DFT results

a free-standing (001) film of 6 cation layers cut from tetragonal (P42/nmc) HfO2, indexed on a 3.6 × 3.6 × 5.2 Å cell, with 4 H2O taken up on each face per 25 Å² cell
functional: one-shot HSE06 on r2SCAN+rVV10 orbitals and geometries
remark: not checked against measurements
parent-crystal ΔE vs. bulk monoclinic (P21/c): 155.5 meV per cation